Computed values

formula; system; method; remark; normal component of the F kinetic energy after 5.48 fs [eV]; normal component of the F kinetic energy after 11.65 fs [eV]; normal component of the F kinetic energy after 17.64 fs [eV]; normal component of the F kinetic energy after 26.08 fs [eV]; normal component of the F kinetic energy after 36.04 fs [eV]; normal component of the F kinetic energy after 45.6 fs [eV]
clean Al(110) + 17.8 F/nm²; recoil ejection of F from the surface, kick along the outward normal to the F atom, which has 2 F-Al bonds to the surface and is outermost, 0.90 nm² cell at 0 K, one trajectory after a recoil of 10.02 eV; r2SCAN molecular dynamics; the fragment may still share charge with the slab where its flight was stopped; 8.55; 6.24; 4.67; 3.32; 2.41; 1.91